Calculated properties

[GFN1-xTB (tight binding)] CGeSi2 (space group Cm): energy of mixing from SiC and SiGe in the P63mc structure = 80.96 meV/atom